With GGA-PBEsol, we obtain for L10 TiGa a bulk modulus of 130 GPa. Calculations on YInSc$_2$Al$_2$N$_6$ in C2 (+1.6% strain applied along the [010] axis) with GGA-PBE yield a volume of 11.5 Å³ per atom. With r²SCAN, we obtain for the silver zinc manganese oxide Ag$_2$ZnMn$_3$O$_8$ in R$\bar{3}$m a largest spin moment on one atom of 3.080 μB. With GGA-PBE, we obtain for Cs$_3$Cl$_2$I in P$\bar{6}$m2 a hole mass (harmonic mean over directions) of 2.250 m_e. Calculations on an ultrathin sheet of tungsten ditelluride (-1% in-plane biaxial strain) with GGA-PBE yield an ionization energy of 4.61 eV. Calculations on In$_4$Se$_3$S in Pm$\bar{3}$m (+1.5% strain applied along the [111] axis) with GGA-PBEsol yield a lattice constant a of 5.768 Å, a density of 6.304 g/cm³, a mean distance to the nearest neighbour of 2.884 Å, a shortest distance from S to its first shell of neighbours of 2.884 Å, a longest distance from S to its first shell of neighbours of 2.884 Å and a mean transverse strain of -0.629 %. Calculations on Cr$_6$GaBi intermetallic in P$\bar{6}$m2 with r2SCAN+rVV10 yield a density of states within about 0.2 eV of the Fermi level of 0.846 states/eV per atom, a spin polarisation near the Fermi level of 47.26 % and a largest spin moment on one atom of 1.035 μB. Calculations on SnGe in C2/m (+2.25% biaxial strain in the (001) plane) with GFN1-xTB (tight binding) yield a volume of 20.4 Å³ per atom. Calculations on MgLu$_4$Pd$_2$Zn intermetallic in R$\bar{3}$m (-1.2% biaxial strain parallel to (0001)) with MACE-MPA-0 (machine-learned potential) yield a volume of 21.5 Å³ per atom. With optB86b-vdW, we obtain for VWSSe$_3$ in P3m1 a density of states within about 0.2 eV of the Fermi level of 0.267 states/eV per atom, a spin polarisation near the Fermi level of -19.94 % and a largest spin moment on one atom of 0.795 μB. Calculations on an ultrathin sheet of ReSSe with GGA-PBEsol yield a mean distance to the nearest neighbour of 2.434 Å, a height between the outermost atoms of 3.443 Å, a lattice constant a of 3.071 Å and a mean distance from the Re site to its 6 nearest neighbours of 2.474 Å. With Stillinger-Weber (force field), we obtain for Hg$_3$SeTe$_2$ in C222 an energy relative to the I-4m2 order of -1.116 meV/atom.